First-principles data

Formula & Case & Method & Remark & Distance from the attacked C to the double bond's other C [Å] & Internuclear distance r between the attacked carbon and the oxygen of the attacking molecule [angstrom] & r(O_mol···H_transferred) [angstrom] & Distance from the double bond's other C to the transferred H [Å] \\
\hline
amorphous C$_{96}$H$_{54}$ (a-C:H, [H] = 36 at.%) & reaction C=C + H2O → C(OH)-CH of one molecule with one C=C bond, at one 1.35 Å bond picked for a low transition state, with the attacked C bonded to 3 C, and the double bond's other C to 3 C at angles of 109° and 115° to the bond, with the molecule beside it, before it reacts & r2SCAN+rVV10 & the glass is a bond-switching model & 1.36 & 2.97 & 0.98 & 2.09 \\